Computed values

[HSE] oxygen vacancy (V_O) close to the interface between amorphous ZrO2 and amorphous SiO2, 5.7 Å deep in the a-ZrO2 layer measured from interface 2, bonded to 3 Zr (remark: one site in one model; a lower structure may be missing; this method missed its lab check): thermodynamic charge-state transition energy (+2/+1) measured from the valence band top of amorphous ZrO2 = 3.39 eV, conduction band minimum of amorphous ZrO2 minus the (+2/+1) charge transition level = 1.67 eV, thermodynamic charge-state transition energy (+2/+1) measured from the valence band top of amorphous SiO2 = 3.95 eV, conduction band minimum of amorphous SiO2 minus the (+2/+1) charge transition level = 3.52 eV
[TASK] an O vacancy with added F near the interface of amorphous ZrO2 on amorphous Al2O3, 5.2 Å into the amorphous Al2O3 from interface 1 (remark: one site in one model; one charge is only metastable; the glass itself may hold the carrier; a nearby site is lower; a lower state of another sort isn't counted; involves a charge at which the stack's own anions bond to each other; the same calculation in HSE06 missed its lab check): thermodynamic charge-state transition energy (+3/+1) measured from the valence band top of amorphous ZrO2 = -0.49 eV